Calculated properties

MACE-MPA-0 (machine-learned potential) gives TiGeSi2O8 (space group Immm) (+0.8% biaxial strain in the (001) plane) an energy relative to the unstrained structure of 2.554 meV atom⁻¹ and a mean in-plane normal stress in the tension-positive convention of 5.538 GPa.